* Bi1 Br1 Cl5 Cs2 In1 (No. 107), [001] axis strained by -2.25%, remaining dimensions unchanged: PBE harmonic average of the effective mass of holes over crystal directions 0.152 m_0, strain energy per atom 2.105 meV per atom, uniaxial stress σ (positive in tension) -0.722 GPa
* As3 Cd2 I1 (No. 15), under biaxial strain of +4.5% in the (001) plane: PBEsol harmonic average of the effective mass of holes over crystal directions 0.406 m_0, mean biaxial stress (tension positive) 3.406 GPa
* Bi1 Li2 Nb1 O6 (No. 146), uniaxial [1-100] strain of -2.4%: PBEsol (remark: doubtful) harmonic average of the effective mass of holes over crystal directions 1.694 m_0
* AlAsS2Se2 (P-4), +2% uniaxial strain along [110], other dimensions held: PBE+D3(BJ) (remark: doubtful: the differences between the cells may be largely numerical noise or rounding) harmonic average of the effective mass of holes over crystal directions 0.673 m_0
* cubic perovskite cesium cadmium tribromide: LDA (remark: doubtful) harmonic average of the effective mass of holes over crystal directions 0.426 m_0
* cubic PbTiO3 (Pm-3m): LDA harmonic average of the effective mass of holes over crystal directions 0.435 m_0
* O8 Pb1 Si2 Zr1 (No. 47): PBE (remark: doubtful: the gap is so narrow that the bands may be inverted) harmonic average of the effective mass of holes over crystal directions 2.224 m_0
* Ba1 Hf2 O6 Sr1 (No. 123), uniaxial [110] strain of +2%: r2SCAN (remark: doubtful) harmonic average of the effective mass of holes over crystal directions 1.278 m_0
* Li4BaSe2I2 (P4/mmm): PBE+D3 harmonic average of the effective mass of holes over crystal directions 0.711 m_0, shear modulus (VRH average) 10.01 GPa, Young's modulus E in the Hill approximation 26.30 GPa, elastic tensor component C11 43.74 GPa, elastic tensor component C12 22.04 GPa
* yttrium orthoniobate (No. 115), pressure: 4 GPa: PBEsol harmonic average of the effective mass of holes over crystal directions 1.384 m_0
* anticotunnite dilithium sulfide: PBEsol harmonic average of the effective mass of holes over crystal directions 0.712 m_0
* hafnium zirconate (No. 7), pressure: 4.5 GPa: PBE (remark: doubtful) harmonic average of the effective mass of holes over crystal directions 2.895 m_0
* Ca2 O6 Sn1 Ti1 (No. 87): PBE (remark: doubtful) harmonic average of the effective mass of holes over crystal directions 2.280 m_0
* Al1 N2 Sc1 (No. 166): PBE harmonic average of the effective mass of holes over crystal directions 0.488 m_0
* As1 Ga2 P1 (No. 156): PBE+D3(BJ) harmonic average of the effective mass of holes over crystal directions 0.139 m_0
* Mg1 O3 Zn2 (No. 44), pressure: 15 GPa: vdW-DF-cx harmonic average of the effective mass of holes over crystal directions 0.740 m_0